compound	case	method	remark	vacancy-hop activation energy relative to Zr self-diffusion (migration barrier difference minus binding energy) [eV]
Hf_Zr in a-Cu50Zr50	averaged over the different sites	RPBE on r²SCAN geometries	the same calculation in r2SCAN missed its lab check; a learned potential made the glass; only 1 site gave a value; sites were chosen for an easy hop of the host's atom	0.19